Calculated properties

Au₄CuSc₅ in No. 123 by r2SCAN → Sc 3d partial density of states at the Fermi level per eV per Sc atom 0.74, Cu 3d partial density of states at the Fermi level per eV per Cu atom 0.11, Au 5d partial density of states at the Fermi level per eV per Au atom 0.087
Sn₇Pd₄Ca₃ in No. 12 by r2SCAN → ħω_p 3.87 eV, v_F,rms 5.62 ×10⁵ m/s, ρλ 19.6 ×10⁻¹⁶ Ω m², smallest intraband plasma frequency 3.33 eV, largest principal value of ω_p 4.48 eV, figure of merit ρλ along the optimal transport axis 14.8 ×10⁻¹⁶ Ω m²
Sc6MoAs2 in P-62m by r2SCAN → ħω_p 1.04 eV, v_F,rms 1.45 ×10⁵ m/s, ρλ 72.1 ×10⁻¹⁶ Ω m², smallest intraband plasma frequency 0.86 eV, largest principal value of ω_p 1.12 eV, figure of merit ρλ along the optimal transport axis 61.7 ×10⁻¹⁶ Ω m²
K2LaIO6 in Fm-3m by r2SCAN → E_f -1.86 eV per atom
CuBaO₂Cl in No. 63 by r2SCAN → E_f -1.93 eV per atom
Au₃Cu₂Pd₃ in No. 71 by r2SCAN → ρλ figure of merit along the worst transport axis 18.6 ×10⁻¹⁶ Ω m²
stannite MnCu₂GeTe₄ by r2SCAN+rVV10 shifted to the HSE06 gap → computed absorption edge offset above E_g 0.09 eV, photon energy hν at the 10 per micron onset of direct absorption 1.30 eV, direct optical absorption coefficient α at λ = 589 nm 20 per μm, η_max of an ideal 0.5 μm thick solar cell (direct transitions only) 24.4 %
RuRb₂Br₂F₄ in No. 2 by r2SCAN shifted to the HSE06 gap → computed absorption edge offset above E_g 0.07 eV, photon energy hν at the 10 per micron onset of direct absorption 3.32 eV, direct optical absorption coefficient α at λ = 589 nm 0.00 per μm, η_max of an ideal 0.5 μm thick solar cell (direct transitions only) 5.2 %
In₅CuLa in No. 123 by r2SCAN → E_f -0.35 eV per atom
PtPdBaGe₂ in No. 119 by r2SCAN → 5p-projected electron count per Ba site in the occupied bands 6.0, centroid of the occupied Ba 5p PDOS (E_F = 0) -13.76 eV, 4d-projected electron count per Pd site in the occupied bands 9.3, centroid of the occupied Pd 4d PDOS (E_F = 0) -3.56 eV, 5d-projected electron count per Pt site in the occupied bands 9.0, centroid of the occupied Pt 5d PDOS (E_F = 0) -3.72 eV
Ga₃CuPd₄Ba₂ in No. 115 by r2SCAN → ρλ figure of merit along the worst transport axis 28.3 ×10⁻¹⁶ Ω m²
Cd₁₁Eu in No. 141 by r2SCAN → Eu 5d partial density of states at the Fermi level per eV per Eu atom 0.53, Eu 4f partial density of states at the Fermi level per eV per Eu atom 0.15, Cd 4d partial density of states at the Fermi level per eV per Cd atom 0.004
Mo₂MnSe₄S₂ in No. 9 by r2SCAN → Θ_CW -1000 K
BaGaBi in P3m1 by r2SCAN+rVV10 shifted to the HSE06 gap → refractive index perpendicular to the c axis at 589 nm 4.07, refractive index n_c at 589 nm 4.13
InSnSe in I4/mmm by r2SCAN+rVV10 → optical dielectric constant (real part, 633 nm) -2.2, ε″(633 nm) 23
Mg3In2Sn in P4/mmm by r2SCAN → 5p-projected electron count per Sn site in the occupied bands 3.3, centroid of the occupied Sn 5p PDOS (E_F = 0) -3.20 eV
C₁₄H₁₂Br₂CdN₄S₂ in No. 2 by r2SCAN+rVV10 → mean Bader basin volume V_Bader of Cd 18.4 Å^3, mean Bader basin volume V_Bader of C 10.4 Å^3, mean Bader basin volume V_Bader of N 16.9 Å^3, mean Bader basin volume V_Bader of H 5.1 Å^3, mean Bader basin volume V_Bader of S 29.1 Å^3, mean Bader basin volume V_Bader of Br 38.8 Å^3
GaNb₂ in No. 136 by r2SCAN → lightness in the CIE L*a*b* color space 80, color coordinate a* 2, CIELAB yellow-blue coordinate b* 3, CIE 1976 a,b chroma 4
CaAlSn in Pnma by r2SCAN → lightness in the CIE L*a*b* color space 78, color coordinate a* 3, CIELAB yellow-blue coordinate b* -5, CIE 1976 a,b chroma 6
RaSbO₂At in No. 63 by r2SCAN+rVV10 shifted to the HSE06 gap → index of refraction for a-polarized light (589 nm) 2.20, refractive index along the b axis at 589 nm 2.17, refractive index n_c at 589 nm 2.25
AlNi₆Hf₂ in No. 164 by r2SCAN → computed energy gap including spin-orbit interaction 0.00 eV
PuCa₂NaO₆ in No. 14 by r2SCAN+U → average net Bader charge per Na atom 0.88 e, average net Bader charge per Ca atom 1.61 e, average net Bader charge per Pu atom 2.71 e, average net Bader charge per O atom -1.14 e
Ti3CrIn2C2 in P3m1 by r2SCAN → mean Cr spin magnetic moment including the spin polarization it induces 1.92 μ_B
NdCe₂Rb₃Se₆ in No. 12 by r2SCAN+rVV10 shifted to the HSE06 gap → static refractive index n(0) 2.06, electronic part of the relative permittivity (ε_el) 4.24, n at 589 nm 2.12, Δn(λ → ∞) 0.095, birefringence at 589 nm 0.111, V-number 23